Simulation summary

gaseous GaH(NH2), name: amidohydridogallium
functional: binary-encounter-Bethe (BEB) theory on G0W0 levels//ωB97X-D3(BJ)
remark: this method missed its lab check
σ_max (total electron-impact ionization): 6.71 Å²

gaseous SnMe2(NH2), name: amidodimethyltin
functional: binary-encounter-Bethe (BEB) theory on Hartree-Fock orbitals with an ωB97M-V threshold
remark: this method missed its lab check
σ_max (total electron-impact ionization): 12.8 Å²

gaseous Cr(C6H6)(CO)3, name: (benzene)tricarbonylchromium
functional: binary-encounter-Bethe (BEB) theory on G0W0 levels//ωB97X-D3(BJ)
remark: not checked against measurements
σ_max (total electron-impact ionization): 27.6 Å²
electron energy at the ionization cross section maximum: 83 eV

gaseous AsH(tBu), name: (tert-butyl)hydridoarsenic
functional: binary-encounter-Bethe (BEB) theory on G0W0 levels//ωB97X-D3(BJ)
remark: this method missed its lab check
σ_max (total electron-impact ionization): 16.5 Å²

gaseous MoCl2(NH2), name: amidodichloromolybdenum
functional: binary-encounter-Bethe (BEB) theory on G0W0 levels//ωB97X-D3(BJ)
remark: not checked against measurements
σ_max (total electron-impact ionization): 15.3 Å²
electron energy at the ionization cross section maximum: 70 eV

gaseous Hf(NCO)3, name: tris(isocyanato)hafnium
functional: binary-encounter-Bethe (BEB) theory on G0W0 levels//ωB97X-D3(BJ)
remark: not checked against measurements
σ_max (total electron-impact ionization): 18.0 Å²
electron energy at the ionization cross section maximum: 87 eV

gaseous n-Si4H10, name: tetrasilane
functional: binary-encounter-Bethe (BEB) theory on G0W0 levels//ωB97X-D3(BJ)
remark: this method missed its lab check
σ_max (total electron-impact ionization): 18.4 Å²

gaseous InH3(NH3), name: amminetrihydridoindium
functional: binary-encounter-Bethe (BEB) theory on G0W0 levels//ωB97X-D3(BJ)
remark: this method missed its lab check
σ_max (total electron-impact ionization): 9.19 Å²

gaseous Fe(iPr-amd)2, name: bis(N,N'-diisopropylacetamidinato)iron
functional: binary-encounter-Bethe (BEB) theory on Hartree-Fock orbitals with an ωB97M-V threshold
remark: not checked against measurements
σ_max (total electron-impact ionization): 51.2 Å²
electron energy at the ionization cross section maximum: 79 eV

gaseous AlH(iBu), name: hydrido(isobutyl)aluminium
functional: binary-encounter-Bethe (BEB) theory on G0W0 levels//ωB97X-D3(BJ)
remark: this method missed its lab check
σ_max (total electron-impact ionization): 16.1 Å²

gaseous CoMe(CO), name: carbonyl(methyl)cobalt
functional: binary-encounter-Bethe (BEB) theory on G0W0 levels//ωB97X-D3(BJ)
remark: not checked against measurements
σ_max (total electron-impact ionization): 10.7 Å²
electron energy at the ionization cross section maximum: 88 eV

gaseous SiCl2(AsH3), name: (arsine)dichlorosilicon
functional: binary-encounter-Bethe (BEB) theory on Hartree-Fock orbitals with an ωB97M-V threshold
remark: this method missed its lab check
σ_max (total electron-impact ionization): 14.7 Å²

gaseous In(C5Me5)Me2, name: dimethyl(pentamethylcyclopentadienyl)indium
functional: binary-encounter-Bethe (BEB) theory on Hartree-Fock orbitals with an ωB97M-V threshold
remark: this method missed its lab check
σ_max (total electron-impact ionization): 34.8 Å²

gaseous N2F2, name: difluorodiazene
functional: binary-encounter-Bethe (BEB) theory on G0W0 levels//ωB97X-D3(BJ)
remark: this method missed its lab check
σ_max (total electron-impact ionization): 5.40 Å²

gaseous BMe2Ph, name: dimethyl(phenyl)borane
functional: binary-encounter-Bethe (BEB) theory on Hartree-Fock orbitals with an ωB97M-V threshold
remark: this method missed its lab check
σ_max (total electron-impact ionization): 20.1 Å²

gaseous InMe3(NH3), name: amminetrimethylindium
functional: binary-encounter-Bethe (BEB) theory on G0W0 levels//ωB97X-D3(BJ)
remark: this method missed its lab check
σ_max (total electron-impact ionization): 18.6 Å²

gaseous GeH3(hmds), name: (bis(trimethylsilyl)amino)germane
functional: binary-encounter-Bethe (BEB) theory on Hartree-Fock orbitals with an ωB97M-V threshold
remark: this method missed its lab check
σ_max (total electron-impact ionization): 29.4 Å²

gaseous RuCl3(OH), name: trichloro(hydroxo)ruthenium
functional: binary-encounter-Bethe (BEB) theory on G0W0 levels//ωB97X-D3(BJ)
remark: not checked against measurements
σ_max (total electron-impact ionization): 17.4 Å²
electron energy at the ionization cross section maximum: 74 eV

gaseous SiHFI, name: fluoroiodosilyl radical
functional: binary-encounter-Bethe (BEB) theory on Hartree-Fock orbitals with an ωB97M-V threshold
remark: this method missed its lab check
σ_max (total electron-impact ionization): 9.12 Å²

gaseous Si(iPr)F2, name: difluoro(isopropyl)silicon
functional: binary-encounter-Bethe (BEB) theory on Hartree-Fock orbitals with an ωB97M-V threshold
remark: this method missed its lab check
σ_max (total electron-impact ionization): 12.0 Å²

gaseous NI, name: nitrogen monoiodide
functional: binary-encounter-Bethe (BEB) theory on Hartree-Fock orbitals with an ωB97M-V threshold
remark: this method missed its lab check; its ionization threshold is unsure
σ_max (total electron-impact ionization): 6.44 Å²

gaseous Sn(NH2)4, name: tetraamidotin
functional: binary-encounter-Bethe (BEB) theory on G0W0 levels//ωB97X-D3(BJ)
remark: this method missed its lab check
σ_max (total electron-impact ionization): 15.3 Å²

gaseous Zr(OH)4, name: tetrahydroxozirconium
functional: binary-encounter-Bethe (BEB) theory on G0W0 levels//ωB97X-D3(BJ)
remark: not checked against measurements
σ_max (total electron-impact ionization): 13.1 Å²
electron energy at the ionization cross section maximum: 88 eV

gaseous RhOCl2, name: dichlorooxorhodium
functional: binary-encounter-Bethe (BEB) theory on G0W0 levels//ωB97X-D3(BJ)
remark: not checked against measurements
σ_max (total electron-impact ionization): 13.1 Å²
electron energy at the ionization cross section maximum: 78 eV